ωB97M-V//ωB97X-D3(BJ) run on gas-phase dissociative electron attachment e⁻ + Si(SiMe3)F2 → Si(SiMe3)F⁻ + F (remark: not checked against measurements) finished: thermodynamic energy threshold E_thr at 0 K = 4.44 eV
ωB97M-V//ωB97X-D3(BJ) run on gas-phase dissociative electron attachment e⁻ + GeF4(OMe2) → GeF3(OMe2) + F⁻ (remark: not checked against measurements) finished: thermodynamic energy threshold E_thr at 0 K = 1.86 eV
ωB97M-V//ωB97X-D3(BJ) run on gas-phase ion-pair formation e⁻ + ZnEt2(NHMe2) → ZnEt(NHMe2)⁺ + C2H5⁻ + e⁻ (remark: not checked against measurements) finished: thermodynamic energy threshold E_thr at 0 K = 7.87 eV
ωB97M-V//ωB97X-D3(BJ) run on gas-phase dissociative ionization e⁻ + MoCpF → MoF⁺ + Cp + 2 e⁻ (remark: not checked against measurements) finished: thermodynamic energy threshold E_thr at 0 K = 11.88 eV
ωB97M-V//ωB97X-D3(BJ) run on reaction SeS2(g) + e⁻ → SeS⁺(g) + S(g) + 2e⁻ (remark: not checked against measurements; spin-contaminated) finished: thermodynamic energy threshold E_thr at 0 K = 11.38 eV
B2GP-PLYP-D3(BJ)//ωB97X-D3(BJ) run on the gas-phase dissociative ionization e⁻ + WF5(NCO) → WF5⁺ + NCO + 2 e⁻ (remark: not checked against measurements) finished: thermodynamic energy threshold E_thr at 0 K = 12.95 eV
r2SCAN-D4//ωB97X-D3(BJ) run on dissociative (e,2e) reaction of gas-phase SiF2Cl leading to neutral SiFCl and the F⁺ ion (remark: not checked against measurements) finished: thermodynamic energy threshold E_thr at 0 K = 22.38 eV
ωB97M-V//ωB97X-D3(BJ) run on the gas-phase dissociative ionization e⁻ + As(CF3) → As⁺ + CF3 + 2 e⁻ (remark: not checked against measurements; an atom's spin-orbit lowering may be too small) finished: thermodynamic energy threshold E_thr at 0 K = 12.02 eV
B2GP-PLYP-D3(BJ)//ωB97X-D3(BJ) run on gas-phase ion-pair formation e⁻ + Mg(iPr-amd) → Mg⁺ + iPr-amd⁻ + e⁻, iPr-amd: N,N'-diisopropylacetamidinato (remark: not checked against measurements) finished: thermodynamic energy threshold E_thr at 0 K = 8.23 eV
ωB97M-V//ωB97X-D3(BJ) run on gas-phase dissociative ionization e⁻ + ReO2Me → Re(O)Me⁺ + O + 2 e⁻ (remark: not checked against measurements; a ground state's spin is unsure) finished: thermodynamic energy threshold E_thr at 0 K = 15.12 eV
PBE0-D3(BJ)//ωB97X-D3(BJ) run on the gas-phase dissociative electron attachment e⁻ + Ti(C5Me5)(OMe)3 → Ti(OMe)3 + C5Me5⁻ (remark: not checked against measurements) finished: thermodynamic energy threshold E_thr at 0 K = 1.62 eV
PBE0-D3(BJ)//ωB97X-D3(BJ) run on the gas-phase dissociative electron attachment e⁻ + Sn(GeH3)Cl3 → SnCl3 + GeH3⁻ (remark: not checked against measurements) finished: thermodynamic energy threshold E_thr at 0 K = 1.03 eV